Computed values

Task: estimate the ωB97X-D3(BJ) result for the gas-phase oxygen atom transfer (OAT) reaction of IrCl₃ with N₂O forming IrOCl₃ and N₂.
Answer: Hirshfeld charge on the Ir in the first reactant 0.28 e, N-O distance (reacting bond in the second reactant) 1.18 Å, N-O Mayer bond order (reacting bond in the second reactant) 1.74 and Hirshfeld charge on the N at the reaction site in the second reactant 0.22 e